Computed values

- Zr2TiSn2Se10 [C2/m, no. 12], ultrathin sheet, number of layers: 2: LDA calculated smallest direct gap 0.324 eV
- (100) Ag2TeI4 surface [I4/m, no. 87], slab thickness = 8.0 Å: HSE06 calculated smallest direct gap 2.226 eV
- (0001) hexagonal LaBr3 surface [P63/m, no. 176], slab thickness = 15.6 Å: sX-LDA calculated smallest direct gap 4.265 eV; vs measured: bulk LaBr3 (P63/m): band gap 5.3 eV
- (100) In4GaAs5 surface [I-4, no. 82], slab thickness = 14.2 Å: WC calculated smallest direct gap 0.835 eV; vs measured: Ga0.2In0.8As (alloy, F-43m): band gap 0.51 eV (film, 300 K, direct, epitaxial single crystal on (100) GaAs, n = 1e17 to 1e18 cm-3, electroreflectance)
- (001) CsRb4Br5 surface [I4/mmm, no. 139], slab thickness = 17.3 Å: r²SCAN calculated smallest direct gap 4.869 eV
- (100) Ag2AuVS4 surface [I-42m, no. 121], slab thickness = 5.5 Å: HSEsol+SOC calculated smallest direct gap 1.960 eV
- (100) Rb2HgGeSe4 surface [I-4, no. 82], slab thickness = 7.7 Å: N12-SX calculated smallest direct gap 2.350 eV
- (11-20) CuPt-ordered Ga2PAs surface, slab thickness = 5.9 Å: HSEsol calculated smallest direct gap 1.160 eV; vs measured: GaP0.5As0.5 (alloy, F-43m): smallest direct gap 2.04 eV (polycrystal, 1e+17 carriers per cm³, 300 K, electroreflectance)
- (100) Sn5SSe4 surface [C2/m, no. 12], slab thickness = 12.1 Å: HSE06 calculated smallest direct gap 1.204 eV
- MgZn3Se3Te [R3m], (11-20) surface, 10.3 Å film: r²SCAN calculated smallest direct gap 2.264 eV
- TiSnPtS6 [R3], sheet, 1 layer: rVV10 calculated smallest direct gap 1.154 eV
- (010) Cs2AgCuO4 surface [Amm2, no. 38], slab thickness = 13.0 Å: HISS calculated smallest direct gap 3.642 eV